DFT results

Y<sub>3</sub>PBi<sub>2</sub> (space group P-3m1); MS-PBEl; formation energy from the elements -1.20 eV atom⁻¹
RbSnP (space group R3m); DFT (LDA); formation energy from the elements -0.41 eV atom⁻¹
HfPt<sub>4</sub>S<sub>10</sub> (space group C2/m); r²SCAN+rVV10+SOC (remark: doubtful: it includes the strain energy of another functional's geometry); formation energy from the elements -0.76 eV atom⁻¹
LaGaSi (space group C2/m); DFT-HSE06; formation energy from the elements -0.65 eV atom⁻¹
MgTa2Se6 (space group Imm2); DFT-PBEsol; formation energy from the elements -0.61 eV atom⁻¹
SrFeCoSi2 (space group I-4m2); DFT-HSE06; formation energy from the elements -0.10 eV atom⁻¹
CdHg<sub>2</sub>Zn<sub>2</sub>S<sub>5</sub> (space group Imm2); DFT-PBEsol; formation energy from the elements -0.52 eV atom⁻¹
Ta<sub>3</sub>W<sub>6</sub>NbMo<sub>2</sub> (space group Immm); DFT-HSE06; formation energy from the elements -0.11 eV atom⁻¹
Hf<sub>2</sub>S<sub>4</sub>Br<sub>3</sub>Cl (space group P1); r²SCAN+D3(BJ); formation energy from the elements -1.53 eV atom⁻¹
MoRhPt (space group I4mm); DFT-HSE06 (remark: doubtful: it includes the strain energy of another functional's geometry); formation energy from the elements -0.31 eV atom⁻¹
SrMoO4 (space group I41/amd); r²SCAN+rVV10; formation energy from the elements -2.76 eV atom⁻¹; vs measured: SrMoO4 (I41/a): formation enthalpy -370 kcal/mol (298 K)
Zr<sub>6</sub>CN<sub>5</sub> (space group R32); DFT-r2SCAN; formation energy from the elements -1.35 eV atom⁻¹
La<sub>2</sub>PdSi<sub>3</sub> (space group Pmm2); DFT-PBEsol; formation energy from the elements -0.92 eV atom⁻¹
BaSr3Ag4Sb4 (space group C2/m); PET-OMat-S (machine-learned potential); formation energy from the elements -0.74 eV atom⁻¹
Mg<sub>2</sub>ZrTiO<sub>6</sub> (space group C2/m); DFT-r2SCAN; formation energy from the elements -3.23 eV atom⁻¹
GaAlBSbP<sub>2</sub> (space group C2); DFT-r2SCAN; formation energy from the elements -0.13 eV atom⁻¹